Computed values

## InGaZnO4 (R3m), (11-20) surface plane, 6.6 Å thick film
PBEsol results
surface energy: 1.09 J/m²

## SnSTe (F-43m), (001) surface, 16.9 Å film
PBE results
surface energy: 0.15 J/m²

## FeCo2Pt (C2/m), (0 1 0) surface plane, 3.9 Å thick film
LDA results
surface energy: 2.79 J/m²

## 2H-CuAlO2, (11-20) surface plane, 7.2 Å thick film
PBEsol results
remark: doubtful: it includes the strain energy of another functional's geometry
surface energy: 1.49 J/m²

## YVSi2 (Pmc21), (010) surface, 10.7 Å film
SevenNet-l3i5 (machine-learned potential) results
surface energy: 1.33 J/m²

## beta-CoAl, (1 1 0) surface plane, 6.0 Å thick film
SevenNet-0 (machine-learned potential) results
surface energy: 2.09 J/m²

## orthorhombic InS, (0 1 0) surface plane, 21.4 Å thick film
WC results
remark: doubtful: it includes the strain energy of another functional's geometry
surface energy: 0.78 J/m²

## ordered Cd0.75Zn0.25O (C2/m), (0 1 0) surface plane, 4.9 Å thick film
MACE-MPA-0+D3(BJ) (machine-learned potential) results
surface energy: 1.36 J/m²

## D022 VNi3 (I4/mmm), (1 0 0) surface plane, 7.0 Å thick film
PET-OMat-S (machine-learned potential) results
surface energy: 2.69 J/m²

## InN, (11-20) surface plane, 9.0 Å thick film
PBE results
surface energy: 1.27 J/m²

## In3As2Sb (I-4m2), (1 0 0) surface plane, 4.4 Å thick film
LDA results
remark: doubtful: it includes the strain energy of another functional's geometry
surface energy: 0.50 J/m²

## trigonal K2GeF6, (10-10) surface plane, 4.9 Å thick film
RPBE results
remark: doubtful: it includes the strain energy of another functional's geometry
surface energy: 0.22 J/m²

## Pb3STe2 (P-3m1), (10-10) surface plane, 11.7 Å thick film
PET-MAD-S 1.6 (machine-learned potential) results
surface energy: 0.37 J/m²

## rock-salt PbSe, (0 0 1) surface plane, 18.6 Å thick film
LDA results
remark: doubtful: it includes the strain energy of another functional's geometry
surface energy: 0.30 J/m²

## PbF2 (Fm-3m), (111) surface, 13.6 Å film
PBEsol results
surface energy: 0.23 J/m²

## InAlAsSb (P3m1), (11-20) surface plane, 13.0 Å thick film
PBE results
surface energy: 0.43 J/m²

## ordered Cs0.2K0.8 (C2/m), (0 1 0) surface plane, 14.7 Å thick film
r2SCAN results
surface energy: 0.10 J/m²

## rutile (TiO2), (1 1 0) surface plane, 13.0 Å thick film
PBEsol results
surface energy: 0.53 J/m²
experimental value: TiO2 (rutile, P42/mnm): mean surface energy 2.2 J/m² (surface enthalpy)

## moncheite (PtTe2), (11-20) surface plane, 6.1 Å thick film
LDA results
surface energy: 0.92 J/m²

## ordered NiGa0.5Al0.5 (Fm-3m), (1 1 0) surface plane, 4.1 Å thick film
PET-MAD-S 1.6 (machine-learned potential) results
surface energy: 1.60 J/m²

## CoCu2 (Fm-3m), (1 1 0) surface plane, 7.8 Å thick film
PBEsol results
remark: doubtful: it includes the strain energy of another functional's geometry
surface energy: 1.80 J/m²

## MnFe (P4/mmm), (1 1 0) surface plane, 3.4 Å thick film
PBE results
remark: doubtful: it includes the strain energy of another functional's geometry
surface energy: 3.33 J/m²

## Ni2MnFe (P4/mmm), (1 1 0) surface plane, 3.7 Å thick film
MEAM (force field) results
surface energy: 1.92 J/m²

## CoPtAl2 (Pmc21), (0 1 0) surface plane, 10.3 Å thick film
LDA results
remark: doubtful: it includes the strain energy of another functional's geometry
surface energy: 2.26 J/m²

## SrSiN2 (P21/c), (0 1 0) surface plane, 3.6 Å thick film
PET-OMat-S+D3(BJ) (machine-learned potential) results
surface energy: 1.64 J/m²

## PbZrS3 (Pnma), (010) surface, 7.4 Å film
LDA results
surface energy: 0.66 J/m²

## orthorhombic SrH2, (0 0 1) surface plane, 7.2 Å thick film
RPBE results
remark: doubtful: it includes the strain energy of another functional's geometry
surface energy: 0.42 J/m²

## wurtzite CdTe, (10-10) surface plane, 16.2 Å thick film
AM05 results
remark: doubtful: it includes the strain energy of another functional's geometry
surface energy: 0.20 J/m²

## TiTa2Si6 (C222), (001) surface, 19.8 Å film
PBE results
surface energy: 2.39 J/m²

## L11 PtCu, (10-10) surface plane, 6.2 Å thick film
EAM (force field) results
surface energy: 2.58 J/m²

## PtCrSb2 (P-3m1), (10-10) surface plane, 14.3 Å thick film
PBEsol results
surface energy: 0.83 J/m²

## Fe3Ni2 (I4/mmm), (1 1 0) surface plane, 7.1 Å thick film
PBEsol results
remark: doubtful: it includes the strain energy of another functional's geometry
surface energy: 2.74 J/m²